Q: What does HISS give for the (001) surface of HfTi5Ga6 (space group Immm) (17.9 Å film)?
A: The computed band gap is 0.00 eV.